DFT results

r²SCAN predicts that rhombohedral ClLa2N in R-3m has a shear modulus G of 39 GPa and a Young's modulus of 99 GPa.
r²SCAN gives Ti35Ta in P-6m2 a mass per unit volume of 4.94 g/cc, a decomposition energy (negative if stable) of 32 meV atom⁻¹, a cohesive energy of 4.75 eV atom⁻¹ and a density of states at the Fermi level of 0.87 per eV per atom.
r²SCAN predicts that a (110) slab of elpasolite cesium sodium gadolinium chloride has an ionization potential of 7.20 eV.
r²SCAN predicts that hexagonal CSb3Th5 in P6_3/mcm has a net spin moment of 0.00 μ_B/atom.